harmonic transition-state theory on rev-vdW-DF2 gives the reaction CH3CH(CH3)OH* → CH3C(CH3)OH* + H* on Ir(111) precovered with 7.8 CO per nm² (1.03 nm² cell) (remark: this method missed its lab check on clean surfaces' barriers; the layer rearranges into a higher form than its reference, and a lower one may exist; the barrier may be too high, as the path starts above the reactants' lowest state; the barrier may be too low, as DFT didn't follow the whole path; may be too fast, as any rise to the separated fragments isn't counted) a log10 of the forward rate constant in s⁻¹ (200 °C) of 7.2, a log10 of the forward rate constant in s⁻¹ (300 °C) of 8.3 and a log10 of the forward rate constant in s⁻¹ (400 °C) of 9.0.